DFT results

We ran r2SCAN+D3(BJ) on ZnMgO2 (R-3m) (remark: doubtful: it includes the strain energy of another functional's geometry) and found that its relative energy vs. the Cm polymorph is -30.94 meV per atom.